DFT results

When triclinic ZnAgNa2F8 in P-1 is calculated with hybrid DFT (HSE06), the theoretical energy gap is 2.3 eV.

We ran r²SCAN+rVV10 on CsPb2HgBr8 in P-1 and found that its mean atomic volume is 33 Å^3/atom.